clean Si(001)-2x1 with its in-plane lattice constant changed by +3.0%, reaction SiH2Cl2(g) → SiHCl2* + H* (dissociative adsorption) at the two atoms of one dimer (bare Si and bare Si), surface supercell of 2.51 nm² by r²SCAN+rVV10 => Si-Si bond length of the newly formed bond in the product 2.32 angstrom, H-Si bond length of the newly formed bond in the product 1.49 angstrom